Computed values

transition-state theory on RPBE//r2SCAN+rVV10 run on α-cristobalite SiO2(101) with 4.9 single silanols per nm², reaction Mo(CO)6 → Mo(CO)5* + CO (neutral ligand's displacement), 1.63 nm² cell (remark: not checked against measurements) finished: log10 of the reaction rate per free site in s⁻¹ from the gas at 1 Torr and 100 °C = -24.1, log10 of the reaction rate per free site in s⁻¹ from the gas at 1 Torr and 200 °C = -18.8, log10 of the reaction rate per free site in s⁻¹ from the gas at 1 Torr and 300 °C = -15.3, log10 of the reaction rate per free site in s⁻¹ from the gas at 1 Torr and 400 °C = -12.8